Computed values

an O dangling bond (backed by two Hf) with added H near the interface of amorphous HfO2 on monolayer WSe2, 1.4 Å into the amorphous HfO2 from interface 2 by r2SCAN+rVV10 (remark: one site in one model; shallow levels aren't counted; a lower structure may be missing) => stable charge across the gap of monolayer WSe2 0.00 e